Calculated properties

Co5Ga8 (I4_1/a) by r2SCAN -> net moment 0.00 μB per atom
BF4Tl (Pnma) by r2SCAN+rVV10 -> net moment 0.00 μB per atom
Al4Co8Fe3Ti (Pm-3m) by r2SCAN -> net moment 1.00 μB per atom
Gd6BeI12 (R-3) by r2SCAN -> net moment 0.00 μB per atom